Computed values

formula, space group, system, functional, surface energy [J m-2], lab value
VCo2NiSi2, Pmn21, "(100) surface, 5.4 Å film", MACE-MPA-0 (machine-learned potential), 2.3, -
(1 0 1) rutile TiO2 surface, -, 9.9-Å-thick slab, DFT-r2SCAN, 1.2, "TiO2 (rutile, P42/mnm): mean surface energy = 2.2 J/m² (anhydrous surface)"
(0001) hcp Rh surface, "P63/mmc, #194", 10.8-Å-thick slab, MEAM (force field), 2.5, -
(0 1 0) orthorhombic TiMo surface, "Cmmm, #65", 9.3-Å-thick slab, DFT-PBEsol, 2.4, -